## alpha-Al2O3 in R-3c, Ca on Al's site next to Mg on Al's site, in its lowest form at each charge
DD-r²SCAN results
remark: the supercell may bias an open shell's anisotropy; not checked against measurements
dE_f/dε_∥ ((001) biaxial strain, tension positive, charge state -1, EF = E_VBM): -585 meV/%
lowest slope of formation energy vs. tensile strain among defect orientations, uniaxial stress along [100], charge -1, Fermi level at the valence band maximum: -254 meV/%
strain coefficient of the formation energy (tension positive) for uniaxial loading along [100] with free lateral relaxation, most positive over orientations, charge -1, Fermi level at EV: -175 meV/%